Computed values

La5B2O2N4 (space group C2/m)
functional: DFT-r2SCAN
Fermi-level DOS projected onto La 5d orbitals (per eV per La atom): 0.39
Fermi-level DOS projected onto La 4f orbitals (per eV per La atom): 0.081
Fermi-level DOS projected onto B 2p orbitals (per eV per B atom): 0.089
Fermi-level DOS projected onto O 2p orbitals (per eV per O atom): 0.034
Fermi-level DOS projected onto N 2p orbitals (per eV per N atom): 0.050